Computed values

We ran DFT (r2SCAN) on CaBe2N2 [I4/mcm] and found that its net magnetic moment is 0.00 μB per atom. We ran DFT (r2SCAN) on Li3AuN6 [P3m1] (remark: the magnetic order is undecided) and found that its net magnetic moment is 0.04 μB per atom. We ran DFT (r2SCAN) on RaPd5P3 [Cmcm] and found that its net magnetic moment is 0.00 μB per atom. When CuAlSbI [R3m] is calculated with hybrid DFT (HSE06), the net magnetic moment is 0.00 μB per atom. When YBeCCl [Pmmn] is calculated with HSE06+D3, the net magnetic moment is 0.00 μB per atom. We ran DFT (r2SCAN) on YbAg4 [I4/m] (remark: the magnetic order is undecided) and found that its net magnetic moment is 0.00 μB per atom. When MgPdTe [F-43m] is calculated with DFT (r2SCAN), the net magnetic moment is 0.00 μB per atom. We ran DFT (r2SCAN) on calcium stannate [Imma] and found that its net magnetic moment is 0.00 μB per atom. When Mg3Hg2 [P4/mbm] is calculated with DFT (r2SCAN), the net magnetic moment is 0.00 μB per atom. When Sc2IrIn [Fm-3m] is calculated with DFT (r2SCAN), the net magnetic moment is 0.00 μB per atom. We ran DFT (r2SCAN) on Li4ZnAl [P3m1] and found that its net magnetic moment is 0.00 μB per atom. When tetragonal cesium strontium chloride is calculated with r²SCAN+rVV10, the net magnetic moment is 0.00 μB per atom.